Computed values

With DD-PBE0, we obtain for BaMg2S3 (P-3m1, #164) a calculated band gap of 2.78 eV.
Calculations on Al4PAsSb2 (Amm2) with GGA-PBEsol yield a hole mass (harmonic mean over directions) of 0.213 m_e, a shear modulus (Hill average) of 34.54 GPa, a Young's modulus (Hill average) of 87.91 GPa, a Poisson's ratio (Hill average) of 0.273 and a Vickers hardness (empirical estimate) of 5.216 GPa.
Calculations on Mo2SSe2Te (R3m) with MACE-MPA-0+D3(BJ) (machine-learned potential) yield a volume of 20.2 Å³ per atom.
With vdW-DF-cx+U, we obtain for Sr2WMoO8 (I-4) a volume of 14.5 Å³ per atom.
With HSE, we obtain for Mn6N (P-31m, #162) (biaxial ε_∥ = -0.8%, (0001) plane) a lowest optical phonon at the zone centre (negative if imaginary) of 170.9 cm⁻¹.
Measurements on GeBi2Te4 (R-3m) find a band gap of 0.19 eV (trigonal). Calculations on GeBi2Te4 (R-3m, #166) with rVV10 yield a calculated band gap of 0.50 eV.
With GGA-PBEsol, we obtain for Ca2SbI (R-3m) an elastic Debye temperature of 205.0 K.
With GGA-PBEsol, we obtain for SnZrSiGeO7 (P1, #1) a bulk modulus of 102 GPa.